First-principles data

Ba2MnZn2As2O2 [I4/mmm] by DFT (r2SCAN) => states at the Fermi level 0.051 per eV per atom
YScMgAg [P4mm, No. 99] by DFT (r2SCAN) => states at the Fermi level 0.90 per eV per atom
Hf2MnPt [P4/mmm, No. 123] by DFT (r2SCAN) => states at the Fermi level 0.45 per eV per atom
Ca2Ni3 [Immm] by DFT (r2SCAN) => states at the Fermi level 0.57 per eV per atom